Simulation summary

compound & space group & case & theory & remark & result \\
\hline
amorphous HfO2 with 6.7 OH per nm² & - & reaction O-H* + O-HfCl3* → (O)2HfCl2* + HCl (later ligand exchange; following O-H* + HfCl4 → O-HfCl3* + HCl; the grafted Hf is bonded to one O and one OH of the surface), 1.19 nm² cell & transition-state theory on rev-vdW-DF2//r²SCAN+rVV10 & r2SCAN+rVV10 missed its lab check on barriers; a higher saddle may lie on the way; may be largely strain; one patch of a glass that a learned potential made; the products lie above the transition state & log₁₀ of the first-order rate constant for barrier crossing at 100 °C, in s⁻¹ 1.8; log₁₀ of the first-order rate constant for barrier crossing at 200 °C, in s⁻¹ 3.9; log₁₀ of the first-order rate constant for barrier crossing at 300 °C, in s⁻¹ 5.4; log₁₀ of the first-order rate constant for barrier crossing at 400 °C, in s⁻¹ 6.3 \\
hydroxylated (101) face of α-cristobalite SiO$_2$ with 4.9 OH nm⁻² present as single silanols & - & band of the antisymmetric deformation of CH3 bonded to Si (6 modes per cell) at the reacting site before the step O-SiMe3* + SiH2(NEt2)2 → O-SiH2(NEt2)* + SiMe3(NEt2) (earlier: SiMe3(NMe2) binds at O-H and loses NMe2 as HNMe2), 1.6 nm² surface cell & GGA-PBEsol & not checked against measurements; rough, from few k-points & infrared band strength per cell, summed over the two in-plane axes 6.0 km/mol \\
gaseous Te(OMe) & - & name: methoxotellurium & binary-encounter-Bethe (BEB) theory on G0W0 levels//ωB97X-D3(BJ) & not checked against measurements & ⟨σ$_{ion}$ v⟩ for Maxwellian electrons at kT_e = 2 eV 7e-16 m³/s; ⟨σ$_{ion}$ v⟩ for Maxwellian electrons at kT_e = 3 eV 4.1e-15 m³/s; ⟨σ$_{ion}$ v⟩ for Maxwellian electrons at kT_e = 5 eV 2e-14 m³/s; ⟨σ$_{ion}$ v⟩ for Maxwellian electrons at kT_e = 10 eV 8.6e-14 m³/s \\
sapphire (alumina) & - & In incorporated on the Al sublattice ($\mathrm{In_{Al}}$), spin state with total moment 1 μB for defect charge +1 and 0 μB for defect charge 0 & HISS & from an extrapolated curve; such values missed their lab check & ΔE$_{rel}$ at q = +1, initial geometry q = 0 1.25 eV; S$_{HR}$ in charge state +1, from the geometry of charge state 0 20 \\
otherwise H-covered 3C-SiC(001)-2×1 & - & reaction C2H4(g) → C2H4* (addition to dangling bonds; one C atom bonds to the bare site) at a bare Si atom, a neighbouring Si bears H, 1.52 nm² cell & transition-state theory on ωB97M-V//r²SCAN+rVV10 & r2SCAN+rVV10 missed its lab check on barriers & log10 r (r in s⁻¹ per free site), from the gas phase at 1 Torr and 1100 °C 3.1; log10 r (r in s⁻¹ per free site), from the gas phase at 1 Torr and 1350 °C 3.2; log10 r (r in s⁻¹ per free site), from the gas phase at 1 Torr and 1600 °C 3.2 \\
the reaction Me-amd* → CH3NC(CH3)NCH2* + H* on Ru(10-15) precovered with 17.7 Si per nm² & - & 1.35 nm² cell, Me-amd: N,N'-dimethylacetamidinate & r²SCAN+rVV10//rev-vdW-DF2 & the same calculation in rev-vdW-DF2 missed its lab check on clean surfaces' barriers; the surface itself rearranges; the layer is metastable; a lower path, on which other bonds change too, may exist & transition-state energy relative to that on the clean surface, both referenced to the gas phase 1.22 eV \\
gallium arsenide & - & Ir incorporated on the Ga sublattice ($\mathrm{Ir_{Ga}}$), charge 0, spin 1, about Cs symmetry, nucleus: Ga with 4 As at 2.45 to 2.47 Å, 4.04 Å from the atom with the most spin, mean of 3 alike & HSE & the ground state is unsure & net unpaired spin inside the atomic Voronoi polyhedron 0.031 electrons; site-projected net spin of s character (PAW sphere) 0.009 electrons; l = 1 component of the spin population in the atom's PAW sphere 0.014 electrons; d-orbital spin population in the atom's PAW sphere 0.004 electrons \\
Mo & Im-3m & ordered alloy with Ga on 1 of 16 Mo sites, neutral Mo15Ga cell of symmetry Pm-3m, in tension along [100], other stresses relaxed & r²SCAN & - & stored elastic energy at 15% elongation 245.9 meV/atom; stored elastic energy at 17.5% elongation 298.9 meV/atom \\
β-Si$_3$N$_4$(0001) with 6.0 NH$_2$/nm² and 6.0 NH/nm² & - & band of the scissor of NH2 bonded to Si (3 modes per cell) at the reacting site before the step N-H* + SiPh(OMe)3 → N-SiPh(OMe)2* + MeOH, 1.5 nm² surface cell & rev-vdW-DF2 & not checked against measurements & IR intensity per cell with the field normal to the surface 86 km/mol \\
wurtzite GaN & P63mc & Sc on Ga's site next to interstitial Be, charge +2, atom: Be with 3 N at 1.63 to 1.68 Å and 5 Ga at 2.24 to 2.57 Å, part of the defect & r²SCAN ΔSCF & such values missed their lab check, which had only other elements; functionals differ on Be's initial-state shifts & initial-state Be 1s binding-energy shift with respect to the Be_Ga defect with charge -1 2.46 eV; final-state contribution to the Be 1s core-level shift relative to Be on the Ga site in charge state -1 0.04 eV \\